[GGA-PBEsol] Ta₂Si (space group I4/mcm, no. 140), +1% biaxial strain in the (110) plane: EPC constant λ = 0.387, electronic mean free path ℓ at 300 K = 4.991 nm
[GGA-PBEsol] Hf₂CB (space group R3̄m, no. 166), on the lattice of Hf2CN: ρ(300 K) = 6.8 micro-ohm cm
[r²SCAN] AlB2-type ZrB₂: ρ0λ along c = 23.99 10⁻¹⁶ Ω m²
[PBE+rVV10L] NaInSe₂ (space group R3̄m, no. 166): computed direct gap Eg,dir = 1.156 eV
[LDA (VWN)] rock-salt YSe (space group Fm-3m): DOS near EF (about ±0.2 eV) = 0.497 states/eV per atom, ⟨vF⟩ = 8.460 10⁵ m/s, free-carrier plasma energy averaged over all directions = 6.495 eV, ρ × λ (directional average) = 10.45 10⁻¹⁶ Ω m²
[GGA-PBEsol] AlBP₂ (space group R3m, no. 160), +2% uniaxial strain along [11-20]: lowest Γ-point phonon frequency excluding acoustic modes (imaginary reported as negative) = 127.5 cm-1, average lattice thermal conductivity at 300 K = 53.06 W/mK, κ_lat ⊥ c at 300 K = 52.28 W/mK, c-axis κ_lat at 300 K = 54.63 W/mK, average lattice thermal conductivity of the isotopically pure crystal at 300 K = 53.76 W/mK
[SevenNet-0 (machine-learned potential)] Ti₃HfCN₃ (space group P4mm, no. 99) (remark: without LO-TO splitting): highest Γ-point phonon frequency = 604 cm-1
[PBE0] rocksalt CaSe, -2% biaxial strain in the (001) plane: computed direct gap Eg,dir = 4.583 eV [experiment: unstrained CaSe (NaCl structure, Fm-3m): smallest direct gap 4.9 eV (2 K, at X)]